Calculated properties

With optB88-vdW, we obtain for Ba₃HfO₉Sn₂ [P4/mmm, tetragonal] (-3% biaxial strain in the (001) plane, other dimensions held) an E_strain of 31.33 meV per atom and an average of the two in-plane principal stresses (tension taken as positive) of -12.31 GPa.

Calculations on B1 calcium monotelluride (+1% uniaxial strain along [001]) with PBEsol yield an E_strain of 0.800 meV per atom and a uniaxial stress (+ tensile, − compressive) of 0.847 GPa.

With PET-OMAD-S (machine-learned potential), we obtain for LaPt5 [P6/mmm] (+5.4% shear strain between [1-100] and [11-20]) an E_strain of 9.940 meV per atom and a shear stress of 3.241 GPa.

With r2SCAN, we obtain for CuIn5S4Se4 [Cmm2] (-1.5% uniaxial strain along [010]) an E_strain of 1.016 meV per atom and a uniaxial stress (+ tensile, − compressive) of -0.777 GPa.